Formula	Space group	Case	Method	Remark	(1+/0) level relative to the valence band maximum [eV]	(1+/0) level's depth below the conduction band minimum [eV]
diamond cubic Si	Fd-3m	Au on Si's site next to Ge on Si's site, net spin 2 μB at charge +1 and 3 μB at charge 0	r2SCAN	the spin is unsure; this method missed its lab check	0.12	0.66